Calculated properties

With GGA-PBE, we obtain for Mg2ZnCu3 (R-3m) a mean atomic volume of 15.2 A^3/atom.
With DFT-LDA, we obtain for AlTiGeN (P-6m2) (remark: doubtful: it includes the strain energy of another functional's geometry) a formation energy from the elements of -0.49 eV atom⁻¹.